DFT results

[r²SCAN] NaAlS2 (I-42d): ε∞ (r2SCAN) = 3.76
[PBE] CsKSn2O3 (R-3m): cell volume per atom = 25.0 Å3/atom
[r2SCAN, under hydrostatic pressure] Pr2CoAlO6 (R-3): bulk modulus K under hydrostatic loading = 208 GPa
[r²SCAN] MnP-type NiSi (Pnma): D_calc = 6.06 g/cm^3, cohesive energy Ec = 5.14 eV atom⁻¹, DOS at EF = 0.25 per eV per atom [experiment: density = 5.93 g/cm³]